Computed values

Calculations on the removal of one surface atom as SiCl(g) on H-terminated Si(100)-(2×1), one H per dimer atom, after substituting Cl for 0.8 H per nm² (1.18 nm² supercell) with r2SCAN+rVV10 (remark: not checked against measurements; an upper bound) yield a removal energy (at the easiest site found, with any ligands taken from the surface) of 6.31 eV.